According to B1WC, Cu$_4$Zn$_2$SiGeSe$_6$Te$_2$ (No. 6) has a calculated energy band gap of 0.9 eV.